Crystal  Space group  Method  Computed band gap [eV]
TaAsO4  Cc  HSE06  4.2